First-principles data

crystal, symmetry, case, functional, remark, surface energy [J/m²]
TiPd7, I4/mmm, "(100) surface, 7.7 Å film", r2SCAN, -, 1.83
(001) tetragonal Rb2HgGeSe4 surface, "I-42m, no. 121", film thickness 17.3 Å, vdW-DF3-opt2, doubtful: it includes the strain energy of another functional's geometry, 0.65
(110) monoclinic La2NSeF surface, "C2/m, no. 12", film thickness 11.4 Å, r²SCAN+SOC, doubtful: it includes the strain energy of another functional's geometry, 0.90
Cr3Mn4, I4/mmm, "(101) surface, 8.2 Å film", rev-vdW-DF2, doubtful: it includes the strain energy of another functional's geometry, 3.49